Simulation summary

Within r2SCAN+rVV10, the reaction As-As + HCl → As-Cl + H-As of one molecule with one As-As bond in As$_2$Se$_3$ in the amorphous state (at one 2.48 Å bond picked as typical, with the attacked As bonded to 2 Se and 1 As, and the leaving As to 2 Se and 1 As at angles of 97° and 102° to the bond, at the transition state) (remark: a learned potential made the glass; the attacked bond doesn't fully break) is found to have a net atomic charge on the attacked As (Bader) of 0.50 e, a Bader charge q(As) of the leaving atom of 0.43 e, a Bader charge on the Cl atom of the molecule of -0.60 e and an AIM charge on the hydrogen atom being transferred of 0.00 e.

WOCl$_4$ on Si-terminated tetragonal WSi$_2$(112) in the presence of preadsorbed chlorine (6.4 × 10¹⁴ atoms/cm²) (surface cell area 1.24 nm²) was studied in RPBE//rev-vdW-DF2 (remark: the same calculation in rev-vdW-DF2 missed its lab check on clean surfaces; the surface itself rearranges; an adsorbed state may be short-lived; the layer has a lower arrangement that the search missed; may include a further rebuilding of the surface; the clean surface was searched harder than the layer; it binds differently on the clean surface), where its adsorption energy penalty vs. the clean surface (positive = weaker binding) equals 1.53 eV.

An O atom (bonded to C) of intact adsorbed Co(CO)3(NO) on hydroxylated monoclinic HfO2(-111), with 2.3 terminal OH and 2.3 bridging OH per nm² (coverage 0.76 per nm²) was studied in r2SCAN ΔSCF on r2SCAN+rVV10 geometries (remark: its lab check passed, but had no case like this; a bond of the surface opens), where its O 1s core-level binding energy (CLBE, from the surface's pre-adsorption vacuum level, aligned to one measured peak) equals 538.36 eV, its O 1s binding energy shift relative to the substrate peak equals 3.15 eV, its initial-state O 1s chemical shift referenced to the substrate signal equals 2.31 eV and its final-state relaxation term in BE(O 1s) − BE(substrate O 1s) equals 0.84 eV.

Within r2SCAN+rVV10, BN (boron nitride) (P6$_3$/mmc) (layered hexagonal form, shear on (10$\bar{1}$0) in [$\bar{1}$2$\bar{1}$0], remaining stress components zero) is found to have a strain perpendicular to the slip plane at a shear strain of 1.4% of 0.0 %.

Within r2SCAN+rVV10//rev-vdW-DF2, the reaction Cu(iPr-amd)* + H* → Cu* + HiPr-amd* on Al/Cu-terminated η2-CuAl(001) (axes b < c < a) (HiPr-amd: N,N'-diisopropylacetamidine, iPr-amd: N,N'-diisopropylacetamidinate) (remark: the same calculation in rev-vdW-DF2 missed its lab check) is found to have an activation barrier with respect to the separately adsorbed reactants of 1.39 eV.

Ca/Ti co-substituted AlN in the layered hexagonal phase, kept flat, with cation-site fractions of 8.33% and 8.33%, respectively (film constrained in plane to the (0001) net of the wurtzite phase, equibiaxial strain +2%, alloy modeled by one Al$_{40}$Ca$_4$Ti$_4$N$_{48}$ SQS) was studied in DFT-LDA (remark: not checked against measurements), where its a lattice parameter equals 3.225 Å and its lattice parameter c equals 4.322 Å.

Within RPBE + harmonic transition-state theory on rescaled rev-vdW-DF2 geometries and vibrations, oxygen outdiffusion at the ruthenium (10$\bar{1}$1) surface (oxygen at 1.5 atoms per nm², moving from its lowest energy minimum at depths of 2.15 to 4.3 Å to its lowest at depths up to 2.15 Å) (remark: the same calculation in rev-vdW-DF2 missed its lab check) is found to have a log₁₀(k/s⁻¹) at 200 °C of -0.5, a log₁₀(k/s⁻¹) at 300 °C of 1.9 and a log₁₀(k/s⁻¹) at 400 °C of 3.5.

Within ωB97X-D3(BJ), the product complex of the gas-phase reaction Hf(CH3)2Cp2 + Si(OH)3(Si(OH)3) → Hf(Si(OH)3)(CH3)Cp2 + Si(OH)3(CH3) (singlet; second reactant: a molecular model of an oxygen vacancy, which is an Si-Si bond; surface modeled: silica) is found to have a r_Si–C (bond formed during the reaction) of 1.85 Å and a Si-C MBO (bond formed on reaction) of 1.18.

Within rev-vdW-DF2//r2SCAN+rVV10, adsorbed O$_3$ on β-Si$_3$N$_4$(10$\bar{1}$0) with surface densities of 4.5 nm⁻² NH$_2$ and 4.5 nm⁻² NH (coverage 0.76 per nm², reacted: split into NOH2 (with NH2 from the surface, unbound) and O2 (on Si), 1 O-O bond opened) (remark: not checked against measurements; other products may be lower) is found to have an adsorption energy of the reacted state relative to the gas-phase molecule (negative if exothermic) of -1.44 eV.

Within detailed balance with unit sticking on optB88-vdW//rev-vdW-DF2, Ni(iPr-amd)2 adsorbed on Al-terminated Ni2Al3(10-11) (iPr-amd: N,N'-diisopropylacetamidinate) (remark: the same calculation in rev-vdW-DF2 missed its lab check on binding energies; some starts fell apart, so it may be short-lived) is found to have a base-10 logarithm of the desorption rate constant in s⁻¹ at 200 °C of -34.5, a base-10 logarithm of the desorption rate constant in s⁻¹ at 300 °C of -24.5 and a base-10 logarithm of the desorption rate constant in s⁻¹ at 400 °C of -17.6.

Within DFT (PBEsol), the band of the antisymmetric Si-O stretch of O bonded to two Si (one mode per cell) at the reacting site before the step Si-O-H* + HfCl4 → Si-O-HfCl3* + HCl (earlier: SiCl4 binds at O-H and loses Cl as HCl, then H2O replaces the grafted group's Cl with OH, releasing HCl (three times)) on α-cristobalite SiO2(101) with 4.9 single silanols per nm² (1.6 nm² cell) (remark: not checked against measurements; rough, from few k-points) is found to have an infrared band strength per cell, summed over the two in-plane axes of 160 km/mol.

the step Si$_2$H$_6$* + Br* → SiH$_3$SiH$_2$* + HBr* on Si-terminated TaSi$_2$(10$\bar{1}$2) at a pre-existing Br coverage of 7.9 per nm² (surface cell area 1.53 nm²) was studied in rev-vdW-DF2 (remark: this method missed its lab check on clean surfaces' barriers; the surface itself rearranges; it may split as it lands; the layer rearranges into a higher form than its reference, and a lower one may exist; an adsorbed state may be short-lived; the layer has a lower arrangement that the search missed; the barrier may be too high, as the path starts above the reactants' lowest state; may include a further rebuilding of the surface), where its activation barrier with respect to the separately adsorbed reactants equals 1.65 eV.